First-principles data

Ba$_{2}$ScIrO$_{6}$ (space group No. 225), $\mathrm{C_{O}}$, 1 in every 18 substituted by PBEsol → density of states within about 0.4 eV of the Fermi level 0.331 states/eV per atom, spin polarisation near the Fermi level -24.57 %, net spin moment of the cell 3.749 μB, largest spin moment on one atom 0.802 μB
Ti$_{6}$N$_{2}$O (space group No. 162), (10$\bar{1}$0) surface, 4.5 Å thick film by PBEsol → work function 3.34 eV
InBr$_{3}$ (space group No. 12), 2D sheet, 3-layer slab by PBEsol+D3 → cleavage energy 0.25 J/m2
Sn2Cu2Pr (space group P4/nmm) by r²SCAN → net moment 0.49 μB/atom
CdCrF$_{6}$ (space group No. 148), $\mathrm{H_{i}}^{0}$, simulation box of 32 atoms by HSE06 → theoretical gap between filled and empty levels 0.083 eV, net spin moment of the cell 9 μB, largest spin moment on one atom 2.170 μB
CaAl$_{2}$SiO$_{6}$ (space group No. 9) by PBEsol → theoretical widest gap near the Fermi level 4.736 eV, theoretical gap between filled and empty levels 4.736 eV
Y5InAl4 (space group P4/mmm) by PET-OMAD-S (machine-learned potential) → volume 23.2 Å³/atom
Cu2ZnGeS4 (space group C2, #5) by PBEsol → volume 18.2 Å³/atom
HfZrSbAs (space group No. 187), (11$\bar{2}$0) surface, 5.8 Å thick film by PBEsol → surface energy 1.60 J/m2
TiRh$_{3}$ (space group No. 221), $\mathrm{Pt_{Ti}}$, 1 in every 8 substituted by SevenNet-0 (machine-learned potential) → substitution energy 2.85 eV
InGaPSb (space group Pmm2), (100) surface, 18.9 Å film by r2SCAN+rVV10 → theoretical smallest direct gap 0.593 eV
B20 RuGe (space group P213), Cl substituting for Ge, 6.25% Cl by r²SCAN → lattice constant a 4.875 Å, mean distance from the doped site to its 13 nearest neighbours 2.882 Å, change in volume per atom 1.298 %
ScAu$_{4}$ (space group No. 87), (001) surface, 6.0 Å thick film by r²SCAN (remark: doubtful) → density of states within about 0.2 eV of the Fermi level 0.409 states/eV per atom
RbCu$_{2}$I$_{3}$ (space group No. 62), (100) surface, 13.9 Å thick film by HSE12s (remark: doubtful: it includes the strain energy of another functional's geometry) → surface energy 0.06 J/m2
Mg$_{3}$Cd$_{3}$Zn$_{2}$Se$_{8}$ (space group No. 81), $\mathrm{V_{Cd}}^{0}$ (site 2 of 2), simulation box of 32 atoms by mBEEF → net spin moment of the cell 2 μB, largest spin moment on one atom 0.296 μB
Rb2Li2ZnCdSe4 (space group C222) by PET-OMAD-S (machine-learned potential) → shear modulus (Hill average) 14.87 GPa, Young's modulus (Hill average) 37.34 GPa, highest zone-centre vibration of the computed cell 366.5 cm⁻¹, energy of mixing from RbLiZnSe2 and RbLiCdSe2 in the I-4m2 structure -2.849 meV/atom, Poisson's ratio (Hill average) 0.255, longitudinal speed of sound in a polycrystal 3.157 km/s
Na$_{3}$ErCl$_{6}$ (space group No. 14), (010) surface, 3.6 Å thick film by HSE06 → electron affinity 3.98 eV
Cu$_{2}$HgSiSe$_{2}$Te$_{2}$ (space group No. 39) by r²SCAN → theoretical band gap 0.51 eV
V4C3 (space group Cmmm), neutral C vacancy (site 2 of 2), 28-atom cell by v2-sregTM → density of states within about 0.4 eV of the Fermi level 0.643 states/eV per atom
Pb2AlBiO6 (space group Fm-3m) by r²SCAN (remark: doubtful) → hole mass (harmonic mean over directions) 1.384 m_e
In$_{6}$N$_{3}$PAs$_{2}$ (space group No. 156), $\mathrm{Zn_{In}}$ (site 1 of 6), 1 in every 18 substituted by PBEsol → substitution energy -0.28 eV
ordered Cd$_{0.6}$Zn$_{0.4}$S, (100) slab, t$_{film}$ ≈ 8 Å, surface ∥ parent {110}_cubic by PBEsol → ionization energy 6.00 eV
LaAgW$_{2}$O$_{8}$ (space group No. 82) by HSE06 → volume 14.3 Å³/atom
Ba2MgF6 (space group P-3m1), (10-10) surface, 19.9 Å film by vdW-DF2 (remark: doubtful: it includes the strain energy of another functional's geometry) → surface energy 0.77 J/m2
YbHg (space group No. 221), $\mathrm{Yb_{Hg}}^{0}$, 32-site supercell, μ_Yb at the Yb-rich limit by PBEsol → defect formation energy 0.27 eV
ZrO$_{2}$, (110) slab, ca. 7 Å thick, outermost oxygen exchanged for sulfur by PBEsol → work function 4.16 eV
PtCo$_{2}$CuAl$_{4}$ (space group No. 139) by r²SCAN → density 7.906 g/cm³, mean distance to the nearest neighbour 2.548 Å, lattice constant a 5.797 Å, lattice constant c 6.054 Å, mean distance from Cu to its 8 nearest neighbours 2.548 Å, mean distance from Co to its 8 nearest neighbours 2.548 Å
HfFe$_{4}$Ge$_{6}$ (space group No. 121), (001) surface, 8.6 Å thick film by LDA → work function 5.17 eV
Ag$_{5}$AuO$_{4}$ (space group No. 12) by mTASK → density of states within about 0.4 eV of the Fermi level 0.487 states/eV per atom
BaRh$_{2}$Zn$_{2}$ (space group No. 139), $\mathrm{V_{Ba}}^{0}$, simulation box of 25 atoms by HSE06 → density of states within about 0.4 eV of the Fermi level 0.333 states/eV per atom
CrAsTe (space group No. 29) by TPSS (remark: doubtful: it includes the strain energy of another functional's geometry) → energy of formation -0.16 eV/atom
In$_{5}$PAs$_{2}$Sb$_{2}$ (space group No. 119), (100) surface, 6.6 Å thick film by HSE06 → theoretical band gap 0.67 eV